At the HISS level, a (101) slab of tetragonal Zr₄GeSi (P4/mcc) (4.1 Å thick film) shows a density of states within about 0.2 eV of the Fermi energy of 0.609 states/eV per atom.
At the DFT (r2SCAN) level, the (100) surface of NbPt (Pmma) (6.9 Å film) shows a density of states within about 0.2 eV of the Fermi energy of 1.055 states/eV per atom.
At the DFT-PBEsol level, a (100) slab of tetragonal CaPdGa₂Ge (I4mm) (6.2 Å thick film) shows a density of states within about 0.2 eV of the Fermi energy of 0.531 states/eV per atom.
At the DFT (r2SCAN) level, a (10-10) slab of trigonal PdF₃ (P321) (10.9 Å thick film) shows a density of states within about 0.2 eV of the Fermi energy of 0.547 states/eV per atom.
According to DFT-PBEsol, rhombohedral CaLa₂P (R-3m) has a density of states within about 0.2 eV of the Fermi energy of 1.317 states/eV per atom, an average Fermi velocity of 1.970 10⁵ m/s, a modulus of rigidity (Hill average) of 12.06 GPa, a Young's modulus (Voigt–Reuss–Hill average) of 31.24 GPa, an elastic stiffness coefficient c11 of 49.45 GPa and an elastic stiffness coefficient c12 of 14.94 GPa.
At the DFT-PBEsol level, a (100) slab of tetragonal Sr₂Cu₂CoO₂Se₂ (I4/mmm) (3.9 Å thick film) shows a density of states within about 0.2 eV of the Fermi energy of 0.551 states/eV per atom, an electron spin polarization in an energy window around EF of -87.10 % and a maximum site-projected spin moment of 2.098 μB.
At the WC level, the (100) surface of MgIn2Ga2 (P4/mbm) (3.6 Å film) shows a density of states within about 0.2 eV of the Fermi energy of 0.408 states/eV per atom.
According to hybrid DFT (HSE06), a (110) slab of cubic MgRhPdZn (F-43m) (4.3 Å thick film) has a density of states within about 0.2 eV of the Fermi energy of 0.250 states/eV per atom.
According to DFT (LDA), monoclinic FePt (C2/m) has a density of states within about 0.2 eV of the Fermi energy of 0.968 states/eV per atom, an average Fermi velocity of 3.068 10⁵ m/s, an electron spin polarization in an energy window around EF of -21.88 % and a maximum site-projected spin moment of 2.721 μB. When FePt (chemically ordered) is measured, the ordered moment is 2.8 μB (for Fe, neutron diffraction).
According to OFR2, orthorhombic Au₂AgIn₂ (Pmmn) has a density of states within about 0.2 eV of the Fermi energy of 0.328 states/eV per atom.
At the DFT-PBEsol level, the (100) surface of Au3Ag5 (I-4m2) (4.1 Å film) shows a density of states within about 0.2 eV of the Fermi energy of 0.325 states/eV per atom.
According to EV93, MgLaCu (P-62m) has a density of states within about 0.2 eV of the Fermi energy of 0.939 states/eV per atom.
At the hybrid DFT (HSE06) level, a (010) slab of monoclinic Ca₃Ga₄Al₂ (C2/m) (6.6 Å thick film) shows a density of states within about 0.2 eV of the Fermi energy of 0.357 states/eV per atom.
According to LDA (VWN), a two-dimensional (2D) nanosheet of monoclinic ScHfTe₄ (P2/m) (number of layers: 1) has a density of states within about 0.2 eV of the Fermi energy of 0.365 states/eV per atom.
At the rev-vdW-DF2 level, rhombohedral Ta₄Mo₃ (R3m) shows a density of states within about 0.2 eV of the Fermi energy of 0.817 states/eV per atom.
According to SOGGA, a (100) slab of orthorhombic IrGe (Pnma) (13.9 Å thick film) has a density of states within about 0.2 eV of the Fermi energy of 0.555 states/eV per atom.
At the DFT-PBEsol level, a film, in (100) orientation, of Sc₂Se (thickness of about 7 Å, with substitution of the outermost Sc by Ag) shows a density of states within about 0.2 eV of the Fermi energy of 0.641 states/eV per atom.
According to DFT-PBEsol, a (001) slab of tetragonal HfGaAl (P4/nmm) (14.0 Å thick film) has a density of states within about 0.2 eV of the Fermi energy of 0.562 states/eV per atom.
At the DFT-PBEsol level, a film, in (110) orientation, of ScPt (thickness of about 14 Å, with substitution of the outermost Pt by Ni) shows a density of states within about 0.2 eV of the Fermi energy of 0.641 states/eV per atom.
According to DFT (r2SCAN), the (110) surface of NbRh (Pmma) (7.8 Å film) has a density of states within about 0.2 eV of the Fermi energy of 0.785 states/eV per atom.
According to DFT-PBEsol, a film, in (100) orientation, of LaAg₄Al₂ (thickness t ≈ 10 Å (ordered-cell indices), Cu substitution at the outermost Ag sites) (remark: doubtful) has a density of states within about 0.2 eV of the Fermi energy of 0.508 states/eV per atom.
At the DFT (r2SCAN) level, a film, in (001) orientation, of Ag₄SnSe₅ (thickness of about 8 Å, with substitution of the outermost Sn by Pb) shows a density of states within about 0.2 eV of the Fermi energy of 0.707 states/eV per atom.
At the HISS level, a (100) slab of tetragonal Sr₂Cu (I4/mcm) (11.4 Å thick film) shows a density of states within about 0.2 eV of the Fermi energy of 0.704 states/eV per atom.
According to r2SCAN+SOC, rhombohedral GeSi₃C (R-3m) has a density of states within about 0.2 eV of the Fermi energy of 0.045 states/eV per atom.
According to DFT-PBEsol, a (10-10) slab of trigonal NbW₂ (P-3m1) (3.9 Å thick film) has a density of states within about 0.2 eV of the Fermi energy of 1.063 states/eV per atom.
According to r2SCAN+SOC, a (100) slab of orthorhombic TaNbNi (Fddd) (5.0 Å thick film) has a density of states within about 0.2 eV of the Fermi energy of 1.179 states/eV per atom.
At the DFT-PBEsol level, a (101) slab of tetragonal Mg₅Pt₃ (I4/mcm) (11.7 Å thick film) (remark: doubtful) shows a density of states within about 0.2 eV of the Fermi energy of 0.436 states/eV per atom.
According to r2SCAN+SOC, a (100) slab of tetragonal WRh₃ (I4/mmm) (9.5 Å thick film) has a density of states within about 0.2 eV of the Fermi energy of 0.837 states/eV per atom.
At the mBEEF level, a (11-20) slab of rhombohedral Ba₂NiP (R3m) (4.1 Å thick film) shows a density of states within about 0.2 eV of the Fermi energy of 0.534 states/eV per atom.
At the DFT-PBEsol level, a (001) slab of monoclinic Ba₂InTe₄ (P2₁/m) (9.3 Å thick film) shows a density of states within about 0.2 eV of the Fermi energy of 0.075 states/eV per atom.
According to DFT (r2SCAN), the (10-10) surface of HfMo2N3 (P6322) (13.0 Å film) has a density of states within about 0.2 eV of the Fermi energy of 0.348 states/eV per atom.
At the r2SCAN+SOC level, a (10-10) slab of trigonal Hf₂NbC₃ (P-3m1) (8.4 Å thick film) (remark: doubtful: the average over energy may be far from the value at the Fermi level itself, and can even change the other way) shows a density of states within about 0.2 eV of the Fermi energy of 0.286 states/eV per atom.